Computed values

Calculations on the reaction Si-C + HCl → Si-Cl + H-C of one molecule with one Si-C bond in hydrogenated amorphous silicon carbonitride (SiCN:H) with 21% H (modelled as Si46N32C26H28) (at one 1.94 Å bond picked for a low transition state, with the attacked Si bonded to 2 N and 2 C, and the leaving C to 4 Si at angles of 85°, 91° and 134° to the bond) with r2SCAN on r2SCAN+rVV10 geometries (remark: the same calculation in r2SCAN+rVV10 missed its lab check on reaction energies; the glass is a bond-switching model; this glass's gap and easiest reactions may be those of defects) yield a reaction energy relative to the gas-phase molecule and the pristine glass (negative = exothermic) of 0.23 eV.

With r2SCAN+rVV10, we obtain for the reaction Ge-Se + HBr → Ge-Br + H-Se of one molecule with one Ge-Se bond in amorphous GeSe2 (lowest found in a search over such bonds) (remark: this method missed its lab check on reaction energies; a learned potential made the glass) a reaction energy relative to the gas-phase molecule and the pristine glass (negative = exothermic) of -0.22 eV.

With r2SCAN on r2SCAN+rVV10 geometries, we obtain for the reaction Nb-O + NH3 → Nb-NH2 + H-O of one molecule with one Nb-O bond in Nb2O5 (amorphous) (at one 2.01 Å bond picked as typical, with the attacked Nb bonded to 5 O, and the leaving O to 3 Nb at angles of 105° and 124° to the bond) (remark: the same calculation in r2SCAN+rVV10 missed its lab check on reaction energies; a learned potential made the glass; other bonds change too; the search is unsure in glasses with a metal) a reaction energy relative to the gas-phase molecule and the pristine glass (negative = exothermic) of 0.73 eV.

Calculations on the CH3C(CH2)CH3* → CH3C(CH2)CH2* + H* step on a θ-CuAl2(101) slab with mixed Al/Cu termination with optB88-vdW//rev-vdW-DF2 (remark: not checked against measurements; the surface itself rearranges) yield a reaction energy E_rxn, non-interacting separate adsorbates of 0.02 eV.

With rev-vdW-DF2 on r2SCAN+rVV10 geometries, we obtain for the reaction Ge-S + HCl → Ge-Cl + H-S of one molecule with one Ge-S bond in GeS2 (amorphous) (lowest found in a search over such bonds) (remark: the same calculation in r2SCAN+rVV10 missed its lab check on reaction energies; a learned potential made the glass; includes a settling of the glass itself) a reaction energy relative to the gas-phase molecule and the pristine glass (negative = exothermic) of -1.08 eV.

Calculations on the reaction Si-H + NH3 → Si-NH2 + H2 of one molecule with one Si-H bond in Si-rich a-SiN:H with 13 at.% H (Si52N56H16 model) (at one 1.49 Å bond picked as typical, with the attacked Si bonded to 1 H, 2 N and 1 Si, and the leaving H to 1 Si) with PBE0-D3(BJ) on r2SCAN+rVV10 geometries (remark: the same calculation in r2SCAN+rVV10 missed its lab check on reaction energies; the glass is a bond-switching model) yield a reaction energy (relative to the gas-phase molecule and pristine glass, by-product in the gas phase, negative if exothermic) of -0.57 eV.

With RPBE//r2SCAN+rVV10, we obtain for the reaction O-H* + TiCl4 → O-TiCl3* + HCl (first ligand exchange) on TiN(111), with a full layer of O in the places of the next N, and H on one O in three (0.93 nm² cell) (remark: not checked against measurements; a structure isn't fully relaxed) a reaction energy with both reactants and products at infinite separation of 0.45 eV and a desorption energy of the gaseous product of -0.02 eV.

Calculations on the reaction Co(iPr-amd)* + H* → Co* + HiPr-amd* on Co/Si-terminated CoSi2(110) (HiPr-amd: N,N'-diisopropylacetamidine, iPr-amd: N,N'-diisopropylacetamidinate) with r2SCAN+rVV10//rev-vdW-DF2 (remark: this method puts whole depositions too far uphill) yield a reaction energy E_rxn, non-interacting separate adsorbates of -0.21 eV.

Calculations on the formation of 2 OH* from H2O2* on Rh(111) at a precoverage of 3.0 CH2CHCH2 nm⁻² (1.01 nm² cell) with rev-vdW-DF2 (remark: not checked against measurements) yield a reaction energy E_rxn, non-interacting separate adsorbates of -2.75 eV.

Calculations on the etch step *NH2 + *NH → *N + NH3(g) (NH3 forming from NH2 and a neighbouring NH; once the site has reacted with 3 HBr) on uncovered AlN (10-10) crystal face (0.93 nm² cell) with HSE06-D3(BJ)//r2SCAN+rVV10 (remark: not checked against measurements; the initial surface may have a lower form) yield a reaction energy E_rxn with the separated products as the final state of 4.50 eV and a reaction energy, products adsorbed (before desorption) of 2.87 eV.

With r2SCAN+rVV10, we obtain for the reaction SiH3(NiPr2) → SiH3* + NiPr2* (dissociative adsorption) on unpassivated Si(100) with a p(2×2) buckled-dimer reconstruction (1.18 nm² cell) (remark: not checked against measurements; the path was followed in a higher electronic state) an energy of reaction from isolated reactants to product of -2.33 eV.

Calculations on the etch step (*N)2(*NH)Si(NH2) + HCl(g) → (*N)2(*NH)SiCl + NH3(g) (HCl replacing NH2) on β-Si3N4(0001) with 6.0 NH2 and 6.0 NH per nm² (1.50 nm² cell) with ωB97M-V//r2SCAN+rVV10 (remark: not checked against measurements) yield an energy of the separated products relative to the separated reactants of -0.46 eV, a final-state energy before desorption, relative to the separated reactants of -0.72 eV and a product desorption energy of 0.26 eV.

Calculations on the etch step PF3(g) → F (on 3 Y) + PF2 (on 1 O and 1 Y) (PF3 breaking its P-F bond) on bare bixbyite Y2O3(111) (1.94 nm² cell) with RPBE//r2SCAN+rVV10 (remark: not checked against measurements) yield an E(product) − E(separated reactants) of -2.15 eV.

Calculations on the reaction HfCp2N* → HfCpN* + (Cp)* on Hf/N-terminated HfN(100) with rev-vdW-DF2 (remark: this method puts whole depositions too far uphill; an adsorbate's ring lies on the surface, and has nearly left its metal) yield a reaction energy E_rxn, non-interacting separate adsorbates of 0.08 eV.

With rev-vdW-DF2, we obtain for the reaction SiH2* → SiH* + H* on Pt(111) (remark: not checked against measurements) a reaction energy E_rxn, non-interacting separate adsorbates of -0.90 eV.

With RPBE//rev-vdW-DF2, we obtain for the reaction CH2CH2N(CH2)CH2* → CH2CH2NCH2* + CH2* on Al-terminated Ni2Al3(10-11) (remark: not checked against measurements) a reaction energy E_rxn, non-interacting separate adsorbates of -0.64 eV.